First-principles data

O2 on Os(0001), with oxygen at 3/8 ML, beside the pair / the mean of r²SCAN and BEEF-vdW / energy barrier for O₂ dissociation: 0.00 eV / reaction energy for dissociative O₂ adsorption: -3.52 eV
O₂ on Co(0001) with 1/4 ML O* / BEEF-vdW (VASP) / energy barrier for O₂ dissociation: 0.00 eV / reaction energy for dissociative O₂ adsorption: -2.90 eV / Φ before O₂ adsorption: 5.80 eV
O₂ on a Pt monolayer on Ir(111) with 1/4 ML of preadsorbed O / r²SCAN (our DFT code) / energy barrier for O₂ dissociation: 0.63 eV / reaction energy for dissociative O₂ adsorption: -0.213 eV / Φ before O₂ adsorption: 6.06 eV
O2 on a monolayer of Re on Ir(111) at -3.6% strain, with oxygen at 3/4 ML / BEEF-vdW (Quantum ESPRESSO) / energy barrier for O₂ dissociation: 0.43 eV / reaction energy for dissociative O₂ adsorption: -5.05 eV